Computed values

Task: estimate the DFT-HSE06 result for Sn at the Nb position in ferroelectric lithium niobate (remark: the host's gap is unsure; not checked against measurements).
Answer: transition level above valence band (+3/-1) 1.21 eV and transition level below conduction band (+3/-1) 4.02 eV

Task: estimate the DFT-HSE06 result for interstitial O in amorphous In-Ga-Zn oxide (In:Ga:Zn = 5:1:6) (at a site where it rests at charge 0 as a peroxide ion, with O bonded to Ga at 1.88 Å, In at 2.37 Å, and O bonded to Zn at 2.01 Å, Zn at 2.12 Å, In at 2.36 Å) (remark: a learned potential made the glass; not checked against measurements, and a related check on crystals missed; one site in one model; includes a lasting rearrangement of the glass).
Answer: transition level above valence band (0/-2) 1.24 eV

Q: What does r2SCAN with HSE06 band edges + a hydrogenic model with r2SCAN's band mass give for Cl at the O position in rhombohedral lanthanum aluminate (remark: r2SCAN misplaces the host's 4f levels; the host's gap may be too narrow; this method missed its lab check)?
A: The transition level above valence band (+1/0) is 5.30 eV and the transition level below conduction band (+1/0) is 0.01 eV.

Task: estimate the HISS result for a H interstitial paired with a F interstitial in monoclinic hafnium oxide (spin state with total moment 0 μB for defect charge 0 and 1 μB for defect charge -1) (remark: one charge is never the lowest (negative U); this method missed its lab check).
Answer: transition level above valence band (0/-1) 6.35 eV and transition level below conduction band (0/-1) 0.23 eV

Task: estimate the HISS result for a C interstitial in beta-silicon nitride (P63/m) (μ_tot(q = +1) = 1 μB, μ_tot(q = 0) = 2 μB, q = 0 in a metastable atomic configuration) (remark: this method missed its lab check).
Answer: transition level above valence band (+1/0) 3.44 eV and transition level below conduction band (+1/0) 3.18 eV

Q: What does r2SCAN+rVV10 with HSE06 band edges give for Ba at the W position in 2H-tungsten diselenide (remark: not converged with the cell's size; a charge may not be stable)?
A: The transition level above valence band (+1/0) is 0.04 eV and the transition level below conduction band (+1/0) is 1.46 eV.

Task: estimate the DFT-HSE06 result for Nb at the Si position in α-quartz silica (spin state with total moment 2 μB for defect charge -1 and 1 μB for defect charge -2).
Answer: transition level above valence band (-1/-2) 7.27 eV and transition level below conduction band (-1/-2) 0.56 eV

Q: What does DFT-r2SCAN give for N on B's site in BN (F-43m) (in its lowest form at each charge) (remark: not checked against measurements)?
A: The transition level above valence band (+2/+1) is 0.85 eV, the pressure coefficient of the transition level's height above the valence band (+2/+1) is 8 meV/GPa and the pressure coefficient of the transition level's depth below the conduction band (+2/+1) is -5 meV/GPa.

Task: estimate the DFT-HSE06 result for Mg on Si's site in 4H-SiC (P63mc) (on the quasi-cubic site of Si, net spin 2 μB at charge 0 and 1 μB at charge -1).
Answer: transition level above valence band (0/-1) 0.68 eV and transition level below conduction band (0/-1) 2.46 eV

Q: What does DD-PBE0 on r2SCAN geometries give for an extra Cu atom in densified amorphous SiO2 (mean over cells' lowest sites) (remark: not checked against measurements; the glass is a bond-switching model)?
A: The transition level above valence band (+2/+1) is 3.23 eV and the transition level above valence band (+1/-1) is 6.92 eV.

Task: estimate the DD-RSH-CAM result for H at the As position in zincblende boron arsenide.
Answer: transition level above valence band (+1/0) 0.40 eV, transition level below conduction band (+1/0) 1.40 eV, transition level above valence band (0/-1) 1.10 eV and transition level below conduction band (0/-1) 0.69 eV

Task: estimate the DFT-r2SCAN result for O at the N position paired with B at the Al position in w-aluminum nitride (most stable geometry for each charge state) (remark: not checked against measurements).
Answer: transition level above valence band (0/-1) 4.55 eV, pressure coefficient of the transition level's height above the valence band (0/-1) 16 meV/GPa and pressure coefficient of the transition level's depth below the conduction band (0/-1) 26 meV/GPa

Q: What does DD-r2SCAN give for a Zr interstitial in diamond cubic silicon (Fd-3m) (spin state with total moment 3 μB for defect charge +1 and 2 μB for defect charge 0) (remark: the spin is unsure)?
A: The transition level above valence band (+1/0) is 0.83 eV and the transition level below conduction band (+1/0) is 0.32 eV.
In experiments on Si (Fd-3m), the defect level below the conduction band is 0.42 eV (single crystal, for Zr, donor, interstitial, DLTS).

Q: What does DFT-r2SCAN give for N_O in low-density a-InGaZnO4 (5.53 g/cm³) (O site with Ga–O = 1.90 Å, Zn–O = 2.02, 2.12 Å and In–O = 2.11 Å before defect formation) (remark: a learned potential made the glass; not checked against measurements, and a related check on crystals missed; one site in one model)?
A: The transition level above valence band (+1/-1) is 0.77 eV.

Task: estimate the r2SCAN with HSE06 band edges result for Pd at the Mg position in MgO (magnesium oxide) (Fm-3m) (remark: less sure for a partly filled d or f shell; the host's gap may be too narrow).
Answer: transition level above valence band (-1/-2) 5.96 eV and transition level below conduction band (-1/-2) 0.58 eV

Q: What does dielectric-dependent range-separated hybrid r2SCAN give for Si_ad on free-standing ML 2H-WS2 (remark: such values missed their lab check)?
A: The transition level above valence band (+2/+1) is 0.46 eV, the transition level below conduction band (+2/+1) is 2.47 eV, the transition level relative to the vacuum level (+2/+1) is -5.97 eV, the transition level above valence band (+1/0) is 1.23 eV, the transition level below conduction band (+1/0) is 1.70 eV and the transition level relative to the vacuum level (+1/0) is -5.20 eV.

Q: What does dielectric-dependent range-separated hybrid r2SCAN give for substitutional Cu on the In site in freestanding InSe monolayer (remark: such values missed their lab check)?
A: The transition level above valence band (+1/0) is 0.52 eV, the transition level below conduction band (+1/0) is 2.65 eV, the transition level relative to the vacuum level (+1/0) is -6.42 eV, the transition level above valence band (0/-1) is 2.03 eV, the transition level below conduction band (0/-1) is 1.15 eV and the transition level relative to the vacuum level (0/-1) is -4.92 eV.

Task: estimate the DFT-HSE06 result for a Ru interstitial in cubic yttrium oxide (Ia-3) (remark: a lower state may be missing; less sure for a partly filled d or f shell; a charge may not be stable; an unsure finite-size correction; the carriers may be the host's own; the host's gap may be too narrow; this method missed its lab check).
Answer: transition level above valence band (+5/+4) 0.06 eV and transition level below conduction band (+5/+4) 5.59 eV

Q: What does DFT-r2SCAN give for F at the O position paired with C at the O position in bixbyite indium oxide (Ia-3) (most stable geometry for each charge state) (remark: the pair may not be bound; its two charges lie on unlike sites or axes; not checked against measurements)?
A: The transition level above valence band (+3/+1) is 1.57 eV, the pressure coefficient of the transition level's height above the valence band (+3/+1) is -27 meV/GPa and the pressure coefficient of the transition level's depth below the conduction band (+3/+1) is 61 meV/GPa.

Task: estimate the DFT-HSE06 result for Ga at the Zr position in HfZrO4 (HZO) (Cmmm) (remark: the host's gap may be too narrow; not checked against measurements).
Answer: transition level above valence band (+3/-1) 0.91 eV and transition level below conduction band (+3/-1) 4.41 eV

Q: What does DD-r2SCAN give for a F interstitial paired with a substitutional B dopant in germanium-I (most stable geometry for each charge state) (remark: the pair may not be bound)?
A: The transition level above valence band (0/-2) is 0.56 eV, the pressure coefficient of the transition level's height above the valence band (0/-2) is -34 meV/GPa and the pressure coefficient of the transition level's depth below the conduction band (0/-2) is 83 meV/GPa.

Q: What does DFT-r2SCAN give for a vacancy on the N sublattice paired with Ca at the Ga position in wurtzite gallium nitride (P63mc) (spin state with total moment 1 μB for defect charge +1 and 0 μB for defect charge 0) (remark: this method missed its lab check)?
A: The transition level above valence band (+1/0) is 0.41 eV and the transition level below conduction band (+1/0) is 1.95 eV.

Task: estimate the r2SCAN with HSE06 band edges + a polaron self-interaction correction result for Cd at the Al position in GaAl7N8 (Cm) (ordered-alloy cell, site 2a, N coordination number 4, mean interatomic distance to these N atoms 1.90 Å) (remark: may be too deep; the host's gap may be too narrow; this method missed its lab check).
Answer: transition level above valence band (0/-1) 1.26 eV and transition level below conduction band (0/-1) 3.97 eV

Q: What does HSE06 (relaxed in HSE06) give for O interstitial defect in amorphous Ga2O3 (peroxo species when q = 0, r(O–Ga) = 1.88, 2.08 Å and, for the partner atom, r(O′–Ga) = 1.88, 2.01 Å) (remark: a learned potential made the glass; not checked against measurements, and a related check on crystals missed; one site in one model)?
A: The transition level above valence band (0/-2) is 1.78 eV.

Q: What does G0W0 from r2SCAN + r2SCAN relaxation energies give for Si at the O position in monoclinic zirconia (P21/c) (Wyckoff 4e, neighbour shell 3 × Zr + 1 × O, d_avg = 2.21 Å) (remark: the host's gap may be too narrow; not converged with the cell's size; not checked against measurements)?
A: The transition level above valence band (+2/0) is 4.30 eV.

Q: What does r2SCAN+rVV10 give for substitutional Sb on the Sn site in freestanding SnO monolayer (remark: one charge is never the lowest in HSE06 (negative U); such values missed their lab check)?
A: The transition level above valence band (+1/0) is 2.17 eV, the transition level below conduction band (+1/0) is 1.25 eV, the transition level relative to the vacuum level (+1/0) is -3.69 eV, the transition level above valence band (0/-1) is 2.35 eV, the transition level below conduction band (0/-1) is 1.06 eV and the transition level relative to the vacuum level (0/-1) is -3.50 eV.

Task: estimate the DFT-HSE06 result for interstitial C in GeSi3 (P-4m2) (an ordered alloy) (remark: a lower state may be missing; this method missed its lab check).
Answer: transition level above valence band (+1/0) 0.18 eV and transition level below conduction band (+1/0) 0.75 eV

Task: estimate the r2SCAN+rVV10+SOC result for Si_Sn defect in a free-standing 1T-SnSe2 monolayer (remark: such values missed their lab check).
Answer: transition level above valence band (+2/0) -0.24 eV, transition level below conduction band (+2/0) 1.32 eV and transition level relative to the vacuum level (+2/0) -6.53 eV

Task: estimate the r2SCAN+rVV10 with HSE06 band edges result for a Ti interstitial in In4AsP3 (P-43m) (alloy with ordered site occupancies) (remark: a lower state may be missing; less sure for a partly filled d or f shell; a charge may not be stable).
Answer: transition level above valence band (+3/+2) 0.47 eV and transition level below conduction band (+3/+2) 0.67 eV

Task: estimate the r2SCAN with HSE06 band edges result for Ta at the B position in Al7BN8 (Cm) (alloy with ordered site occupancies) (remark: spin-orbit coupling matters here, and is left out; less sure for a partly filled d or f shell; the host's gap may be too narrow).
Answer: transition level above valence band (+2/+1) 3.13 eV, transition level below conduction band (+2/+1) 1.96 eV, transition level above valence band (+1/0) 3.73 eV and transition level below conduction band (+1/0) 1.35 eV

Q: What does HSE06 + a hydrogenic model with r2SCAN's band mass give for interstitial Si in cubic SrTiO3 (Pm-3m) (remark: a lower state may be missing; the host's gap is unsure; this method missed its lab check)?
A: The transition level above valence band (+1/0) is 3.33 eV and the transition level below conduction band (+1/0) is 0.00 eV.

Task: estimate the DFT-HSE06 result for a substitutional nitrogen impurity (N_O) in an amorphous oxide of In and Ga in the atomic ratio 1:1 (site: O, original bonds: O–In 2.05 Å, O–In 2.06 Å, O–In 2.09 Å) (remark: a learned potential made the glass; not checked against measurements, and a related check on crystals missed; one site in one model).
Answer: transition level above valence band (+1/-1) 2.13 eV